Simulation summary

crystal, space group, system, theory, remark, result, experimental value
AlIn3P4, P-43m, -2% uniaxial strain along [111], r²SCAN, -, "lowest zone-centre optic mode frequency (negative when imaginary) 68.92 cm^-1; relative permittivity ε_r (electronic contribution, averaged over directions) 8.886; zero-frequency electronic refractive index (directional average) 2.981", -
InAlN2, P3m1, "+1.5% uniaxial strain along [0001], other dimensions held", GGA-PBEsol, -, "directionally averaged hole effective mass (harmonic mean) 0.364 mₑ; elastic strain energy 2.857 meV/atom; uniaxial stress (+ tensile, − compressive) 4.901 GPa", -
Ca2PdZn3, "R-3m, no. 166", -, GGA-PBEsol, -, calculated band gap 0.00 eV, -
tin monosulfide, "Pnma, no. 62", "+2.4% [001] uniaxial strain, lateral dimensions fixed", CHGNet 0.3.0 (machine-learned potential), doubtful: it relaxed to a cell whose proportions differ from the given one's by over 8%, "elastic strain energy 1.950 meV/atom; uniaxial stress (+ tensile, − compressive) 0.829 GPa", -
BeCd3TeS3, "R3m, no. 160", -, GAM, -, lowest zone-centre optic mode frequency (negative when imaginary) 46.74 cm^-1, -
Ba4PoTe3, Pm-3m, +1.6% biaxial strain in the (001) plane, r²SCAN, without LO-TO splitting, highest Γ-point phonon frequency 99 cm^-1, -
YGaO3, Pcca, -, GGA-PBEsol, -, directionally averaged hole effective mass (harmonic mean) 0.864 mₑ, -
Ba2Te2SeS, "P1, no. 1", "biaxial ε_∥ = +2.4%, (001) plane", GGA-PBEsol, -, lowest zone-centre optic mode frequency (negative when imaginary) 32.21 cm^-1, -
Cu3Sc3SiSe8, "P-4, no. 81", "biaxial ε_∥ = -2.4%, (001) plane", r²SCANh, -, calculated minimum direct energy gap 2.375 eV, -
CaCdSn2O6, "Imm2, no. 44", cell parameters taken from CaMgSn2O6, r²SCAN+D3(BJ), -, "lowest zone-centre optic mode frequency (negative when imaginary) 55.77 cm^-1; relative permittivity ε_r (electronic contribution, averaged over directions) 4.083; zero-frequency electronic refractive index (directional average) 2.021", -
Ba2Zn2SiPb, "P-6m2, no. 187", -, GGA-PBEsol, -, mean atomic volume 28.9 Å3/atom, -
NiCuAl, "Cmcm, no. 63", "biaxial ε_∥ = +2.4%, (010) plane", GGA-PBEsol, without LO-TO splitting, highest Γ-point phonon frequency 344 cm^-1, -
PdNiF6, R-3, -, r²SCAN+rVV10, -, largest atomic spin magnetic moment 1.702 Bohr magnetons, -
AgTlGeF6, "P312, no. 149", "biaxial ε_∥ = -3%, (0001) plane", LMBJ, -, calculated minimum direct energy gap 5.032 eV, -
TaMoW2, "Fm-3m, no. 225", -, HSE, doubtful, avg. Fermi velocity v_F 9.462 10⁵ m/s, -
PbZn3Se4, "P-43m, no. 215", -, r²SCAN, -, directionally averaged hole effective mass (harmonic mean) 0.678 mₑ, -
MnRuAuAl, F-43m, -, PBEsol+DMFT, -, largest paramagnetic-state d-shell local moment at long times 3.683 Bohr magnetons; maximum short-time (τ = 0) d-shell moment 3.814 Bohr magnetons, -
CeMg2Si2-type BaPd2As2, -, -, vdW-DF2, -, mean atomic volume 24.9 Å3/atom, -
Cu2SnTe3, Imm2, -, LDA, doubtful: it includes the strain energy of another functional's geometry, ΔE_f -0.08 eV per atom, "Cu2SnTe3 (phase not stated): formation enthalpy -118.7 kJ/mol (298 K, EMF)"
chromium disilicide, "P4/mmm, no. 123", -, r²SCAN, not the ground state, N(E) within ~0.2 eV of E_F 0.251 states/eV per atom; avg. Fermi velocity v_F 5.299 10⁵ m/s; DOS spin polarization near E_F -64.81 %; largest atomic spin magnetic moment 1.873 Bohr magnetons, -
WNi6In, "P4/mmm, no. 123", -, r²SCAN, -, calculated band gap 0.00 eV, -
Rb2TiBr4Cl2, "I4/mmm, no. 139", -, LDA, doubtful: it includes the strain energy of another functional's geometry, ΔE_f -1.86 eV per atom, -
HfNi4, I4/m, -, r²SCAN-L, -, mean atomic volume 12.5 Å3/atom, -
MgZn5Se6, "Pmm2, no. 25", -, GGA-PBEsol, -, ε_s 9.8, -
ZrVBr6, "P-31m, no. 162", -, PBEsol+SOC, -, net magnetization 0.00 μ_B/atom, -
ordered Ba0.25Ca0.75Sn2, "R32, no. 155", -, GGA-PBEsol, -, lowest zone-centre optic mode frequency (negative when imaginary) -60.52 cm^-1, -
La2YScO6, "R3, no. 146", -, SG4, -, calculated band gap 4.02 eV, -
CuInSn, "P4/nmm, no. 129", -, PET-OMat-S (machine-learned potential), -, bulk modulus B 57 GPa, -
NaRbK2OI2, "I4mm, no. 107", -, DD-RSH-CAM, -, calculated minimum direct energy gap 4.357 eV, -
V4GaSnC2, "P-6m2, no. 187", -, PET-OMat-S (machine-learned potential), without LO-TO splitting, highest Γ-point phonon frequency 660 cm^-1, -
Cr3N, "P6_322, no. 182", "biaxial ε_∥ = -3%, (0001) plane", LDA, -, N(E) within ~0.2 eV of E_F 0.900 states/eV per atom; elastic strain energy 29.61 meV/atom; half-trace of the in-plane stress tensor (compression negative) -16.69 GPa, -
HfVGe, P4/nmm, -, GGA-PBEsol, -, "N(E) within ~0.2 eV of E_F 0.417 states/eV per atom; direction-averaged ω_p 3.747 eV; bare in-plane plasma frequency ω_p,ab 4.190 eV; bare c-axis plasma frequency ω_p,c 2.649 eV; orientation-averaged ρλ product 16.86 10⁻¹⁶ Ω m²; bulk resistivity × MFP, basal plane 13.60 10⁻¹⁶ Ω m²", -